Computed values

Q: What does GLLB-SC give for Tl5RbCl5Br (space group Pmmm, No. 47)?
A: The theoretical E_g is 4.73 eV.

Task: estimate the DFT-PBEsol result for InAlBN3 (space group P3m1, No. 156).
Answer: theoretical E_g 0.28 eV

Q: What does PBE+D3(BJ) give for W4As3Te2I3 (space group Pm, No. 6) (lattice fixed to that of W4As3Te2Br3)?
A: The theoretical E_g is 0.00 eV.

Q: What does DFT-HSE06 give for zinc-blende SnC (space group F-43m) (remark: doubtful: the k-points may have missed a band edge, or a crossing of bands)?
A: The theoretical E_g is 2.04 eV.

Task: estimate the DFT-PBE result for ZrTiS4 (space group P-4m2, No. 115).
Answer: theoretical E_g 0.26 eV

Task: estimate the DFT-PBEsol result for In4SbAlN6 (space group P3m1, No. 156).
Answer: theoretical E_g 0.00 eV

Q: What does DFT-PBE give for PtAgCuAl (space group Pmmm, No. 47) ((001) in-plane biaxial strain of +1%)?
A: The theoretical E_g is 0.00 eV.

Task: estimate the HSE06@PBE result for InGaAl2N4 (space group P-6m2) (at 4 GPa).
Answer: theoretical E_g 2.63 eV